Relaxed structures from a DFT study of an ordered monolayer of the alkyne C20H38 (R-C≡CH → RCC* + ½ H2, R = octadecyl) on bare Ta(110)

They can include metastable forms, forms that only their symmetry keeps from distorting, and reference structures, such as a clean host or a free molecule. Many lattices were held, and may come from another functional. Learned potentials proposed many of the starting structures, and made any amorphous part.

A slab (40 C, 74 H and 28 Ta atoms), relaxed in rev-vdW-DF2 with the first 14 atoms held:
142
Lattice="-9.5081 2.6893 0 -0.9508 -5.3786 0 0 0 54" pbc="T T F"
Ta -2.852 -4.034 1
Ta -9.508 -1.345 1
Ta -6.656 -1.345 1
Ta -3.803 -1.345 1
Ta -0.951 -1.345 1
Ta -7.606 1.345 1
Ta -4.754 1.345 1
Ta -7.606 -2.689 3.329
Ta -4.754 -2.689 3.329
Ta -1.902 -2.689 3.329
Ta -8.557 0 3.329
Ta -5.705 0 3.329
Ta -2.852 0 3.329
Ta 0 0 3.329
Ta -3.776 -1.31 5.627
Ta -7.6 1.339 5.624
Ta -4.761 1.34 5.62
Ta -2.845 -4.037 5.671
Ta -9.512 -1.384 5.661
Ta -0.949 -1.385 5.682
Ta -6.634 -1.342 5.659
Ta -4.798 -2.592 7.846
Ta -7.611 -2.743 7.945
Ta -8.515 -0.053 7.935
Ta -2.772 -0.076 7.934
Ta -5.622 0.043 8.042
Ta -9.466 2.584 8.016
Ta -1.978 -2.831 8.145
C -4.182 1.088 9.166
C -10.022 -0.997 9.274
C -3.862 -3.774 9.534
C -8.887 -1.778 9.484
H -7.472 -2.885 10.713
H -2.078 -2.012 10.7
H -6.896 -0.429 10.719
C -8.247 -2.095 10.835
C -3.393 -3.719 10.986
H -2.619 -4.496 11.126
H -9.015 -2.528 11.507
C -2.81 -2.379 11.452
H -3.605 -1.609 11.497
C -7.596 -0.864 11.468
H -4.244 -3.997 11.638
H -8.365 -0.087 11.644
H -0.433 -1.203 12.377
H -5.136 0.128 12.384
H -6.212 -2.071 12.614
H -1.457 -3.429 12.758
C -2.09 -2.519 12.795
C -6.827 -1.158 12.754
C -1.2 -1.335 13.167
H -1.789 -0.4 13.176
C -5.911 -0.004 13.165
H -6.487 0.942 13.179
H -2.831 -2.697 13.599
H -7.537 -1.387 13.573
H -3.356 0.733 14.103
H -8.129 2.099 14.074
C -0.516 -1.525 14.522
C -5.248 -0.213 14.526
H -4.795 -1.224 14.561
H -9.574 0.152 14.562
H -5.536 -3.537 14.717
H -10.295 -2.162 14.704
C -4.172 0.822 14.846
C -8.937 2.194 14.826
H -1.281 -1.504 15.323
H -6.024 -0.201 15.317
H -2.543 -4.014 15.795
H -7.293 -2.658 15.778
C -8.347 2.048 16.229
H -3.645 -2.723 16.287
H -8.392 -1.365 16.271
C -3.592 0.686 16.254
H -3.279 -0.364 16.422
H -8.036 0.996 16.388
C -3.353 -3.769 16.51
C -8.104 -2.413 16.49
H -4.387 0.885 17
H -9.138 2.243 16.98
H -0.779 -3.261 17.461
H -5.534 -1.912 17.456
C -2.809 -3.845 17.936
C -7.567 -2.498 17.919
H -1.833 -1.914 17.9
H -6.591 -0.567 17.897
H -2.552 -4.897 18.175
H -7.311 -3.551 18.153
C -1.582 -2.961 18.162
C -6.341 -1.616 18.155
H -8.368 -2.218 18.631
H -3.607 -3.562 18.651
H -3.778 -1.1 19.123
H -8.523 0.249 19.124
H -4.827 0.257 19.543
H -9.572 1.606 19.542
C -1.052 -3.008 19.595
C -5.816 -1.668 19.59
C -4.584 -0.79 19.816
C -9.329 0.56 19.817
H -0.808 -4.056 19.862
H -5.573 -2.716 19.854
H -1.855 -2.701 20.294
H -6.62 -1.362 20.287
H -2.025 -0.259 20.792
H -6.769 1.088 20.796
H -4.03 -4.28 21.193
H -8.772 -2.931 21.195
C -4.064 -0.827 21.253
C -8.81 0.524 21.254
H -3.821 -1.873 21.528
H -8.568 -0.522 21.53
C -2.836 0.055 21.477
C -7.58 1.404 21.48
H -4.872 -0.517 21.944
H -9.618 0.836 21.944
H -1.232 -4.78 22.461
H -5.976 -3.439 22.473
H -2.289 -3.419 22.842
H -7.031 -2.075 22.847
C -2.322 0.033 22.918
C -7.07 1.38 22.921
C -2.047 -4.459 23.139
C -6.794 -3.115 23.147
H -2.077 -1.009 23.203
H -6.828 0.337 23.207
H -3.133 0.349 23.602
H -7.882 1.697 23.604
H -8.993 -1.192 24.131
H -4.236 -2.536 24.152
H -0.55 -2.524 24.549
C -1.54 -4.467 24.582
C -6.293 -3.121 24.592
H -5.304 -1.177 24.558
C -5.071 -2.227 24.802
C -9.824 -0.885 24.787
H -0.347 -0.127 24.876
H -5.101 1.22 24.888
H -2.355 -4.143 25.255
H -7.112 -2.797 25.26
H -4.717 -2.257 25.844
H -9.463 -0.92 25.827

A slab (28 Ta atoms), relaxed in rev-vdW-DF2 with the first 14 atoms held:
28
Lattice="-9.5081 2.6893 0 -0.9508 -5.3786 0 0 0 54" pbc="T T F"
Ta -2.852 -4.034 1
Ta -9.508 -1.345 1
Ta -6.656 -1.345 1
Ta -3.803 -1.345 1
Ta -0.951 -1.345 1
Ta -7.606 1.345 1
Ta -4.754 1.345 1
Ta -7.606 -2.689 3.329
Ta -4.754 -2.689 3.329
Ta -1.902 -2.689 3.329
Ta -8.557 0 3.329
Ta -5.705 0 3.329
Ta -2.852 0 3.329
Ta 0 0 3.329
Ta -2.852 -4.035 5.66
Ta -9.507 -1.346 5.66
Ta -6.654 -1.345 5.66
Ta -3.802 -1.345 5.66
Ta -0.95 -1.345 5.66
Ta -7.606 1.344 5.66
Ta -4.753 1.344 5.66
Ta -7.604 -2.69 7.887
Ta -4.753 -2.691 7.889
Ta -1.9 -2.69 7.887
Ta -8.556 -0.003 7.888
Ta -5.703 -0.001 7.888
Ta -2.85 -0.002 7.888
Ta -9.506 2.688 7.888
